Ru(0001)-p(2×2)-O (θ = 1/4, hcp sites), C atom (in CH3O3S; bonded to 3 H and S) of reacted MeSO3H (split into CH3O3S (on Ru) and H (on O)), adsorbed at a surface density of 0.99 × 10¹⁴ per cm²
functional: r²SCAN on r²SCAN+rVV10 geometries
remark: other products may be lower; the hole is probably overscreened in this small cell
Bader charge of C (with the core hole, counting its charge): -1.19 e
adsorbate's gain of Bader electrons with the core hole (which overstates the charge transfer): 0.44